First-principles data

orthorhombic intermetallic HfGa [No. 63]
functional: r²SCAN
shear modulus μ: 81.8 GPa
modulus of elasticity in tension: 204 GPa
Poisson's ratio ν: 0.24
mass density: 11.2 g/cm³
B: 132 GPa
universal anisotropy: 0.89

monoclinic ZnNiGaO4 (zinc nickel gallium oxide) [No. 15]
functional: r²SCAN+U
shear modulus μ: 78.3 GPa
modulus of elasticity in tension: 207 GPa
Poisson's ratio ν: 0.32
mass density: 6.06 g/cm³
B: 191 GPa
universal anisotropy: 0.71